Formula	Symmetry	Theory	Bulk modulus B<sub>0</sub> [GPa]
CeCr3Re4O12	Im-3	r2SCAN+U	232
ZrPtGe	P-62m	r²SCAN	179
NiAs-type CoSb	P6<sub>3</sub>/mmc	r²SCAN	146
U<sub>2</sub>IrC<sub>2</sub>	I4/mmm	r²SCAN	180
DyMg<sub>7</sub>	R-3m	GGA-PBE	37
Rh<sub>2</sub>MnIn	Fm-3m	r²SCAN	173
PrCo3B2	P6/mmm, #191	GGA-PBE	196
LuCuSb2	P4/nmm	r²SCAN	78